Simulation summary

[harmonic transition-state theory on optB88-vdW//rev-vdW-DF2] surface reaction CH3NC(CH2)O(ads) + O(ads) → CH3NC(CH)O(ads) + OH(ads) on Ru(10-11) (remark: the same calculation in rev-vdW-DF2 missed its lab check on barriers): log10 of the forward rate constant in s⁻¹ at 200 °C, per site at unit coverages = -0.6, log10 of the forward rate constant in s⁻¹ at 300 °C, per site at unit coverages = 1.8, log10 of the forward rate constant in s⁻¹ at 400 °C, per site at unit coverages = 3.5, log10(k_rev/s⁻¹) at 300 °C, per site at unit coverages = 5.0
[r²SCAN+rVV10] bare anatase TiO2(101), etch step *OH + *OH → *O + H2O(g) (H2O forming from OH and a neighbouring OH; once the site has reacted with 2 HCl), A = 1.16 nm² per surface cell (remark: not checked against measurements): product desorption energy = 0.76 eV
[r²SCAN+rVV10] methylated amorphous SiO2 with 2.8 Si-CH3/nm² and 1.4 OH/nm² (model of SiOCH), reaction nPrCOOH → C4H7O2* + H* (by O-H scission, opening one of the surface's Si-O bonds; nPrCOOH = butanoic acid), slab cell with a surface area of 1.45 nm² (remark: this method missed its lab check on barriers; one patch of a glass that a learned potential made; the slab may have a lower form): ΔE‡ (from the adsorbed state) = 1.67 eV, apparent barrier (transition state vs. separated reactants) = 0.71 eV
[optB88-vdW//r²SCAN+rVV10] amorphous HfO2 with 6.7 OH per nm², reaction O-H* + HfCl4 → O-HfCl3* + HCl at a full inhibitor layer of 2,2,6,6-tetramethyl-3,5-heptanedione (enol) (bound by Hthd + OH* → C11H19O2* + H2O; 1.7 per nm²), less one molecule per cell,, 1.19 nm² cell (remark: not checked against measurements; one patch of a glass that a learned potential made): ΔE_rxn (separated reactants → separated products) = -1.39 eV
[HISS] near-interface N dangling bond with two Si back bonds for Si3N4 on polar-oriented GaN, 2.4 Å into the amorphous Si3N4 from interface 2, the N face, (000-1), of GaN against Si3N4, total charge 0, reaction: N-H + H′2 → N-H′ + HH′ (remark: one path at one site in one model; an end point may not be fully relaxed; more than one step, with one saddle converged; not checked against measurements): transition-state energy relative to the isolated neutral passivated site and gas-phase H2 = 1.56 eV
[DFT-r2SCAN] fcc Cu(111)/TiC(001)/fcc Cu(111) junction with 4 atomic layers of rock-salt TiC, bottom-to-top order, 5:3:5 commensurate interface supercell (surface cells per layer), max. strain 1.8%, layer-to-layer twist of close-packed rows 14°, then 14°, top and bottom electrodes aligned (remark: this method missed its lab check; an idealized interface): Wad between the TiC and the upper Cu = 1.99 J m⁻²
[r²SCAN+rVV10] fluorinated α-Al2O3(0001), with 15.3 bridging F per nm², after replacing 2.2 O per nm² by 2 F each, A = 1.37 nm² per surface cell (remark: a rebuilt layer, which a real surface needn't reach): HOMO level of the slab relative to vacuum = -9.02 eV, slab EC relative to the vacuum level = -2.33 eV
[DFT-r2SCAN] nitrogen incorporated in place of oxygen in an amorphous oxide of In, Ga and Zn in the atomic ratio 3:1:1, O site originally coordinated by Ga (2.00 Å) and three In (2.19, 2.32 and 2.34 Å) (remark: a learned potential made the glass; not checked against measurements, and a related check on crystals missed; a single hole may be bound too weakly; one site in one model): correlation energy U = 0.17 eV
[optB88-vdW//rev-vdW-DF2] Mo(110) with adsorbed ZnBr (remark: the same calculation in rev-vdW-DF2 missed its lab check): energy of formation from Zn(s), HBr(g) and H2(g) = -2.21 eV
[transition-state theory on rev-vdW-DF2//r²SCAN+rVV10] 0.50 ML O/W(110) in the (2×1) phase (3-fold hollow sites), H2 adsorbed, slab cell with a surface area of 1.13 nm² (remark: not checked against measurements): decadic logarithm of the molecular desorption rate constant in s⁻¹ at 150 °C = 11.8, decadic logarithm of the molecular desorption rate constant in s⁻¹ at 250 °C = 11.8, decadic logarithm of the molecular desorption rate constant in s⁻¹ at 350 °C = 11.7, decadic logarithm of the molecular desorption rate constant in s⁻¹ at 450 °C = 11.7
[DFT-r2SCAN] 2H-MoS2 (space group P63/mmc), vacancy of Mo, net spin 0 μB at charge 0 and 1 μB at charge -1 (remark: the spin is unsure; may be a broken-symmetry spin state; this method missed its lab check): (0/-) acceptor level above the valence band = 0.01 eV, (0/-) acceptor level below the conduction band = 0.98 eV
[rev-vdW-DF2] Pt in place of one Rh atom in the top plane of the Rh(111) surface (remark: this method missed its lab check on pure metals): reaction energy ΔE for host + Pt(s) → Pt-substituted host + Rh(s) = -0.41 eV, segregation energy relative to the equivalent site 4.3 Å below the surface (negative if this site is favored) = -0.34 eV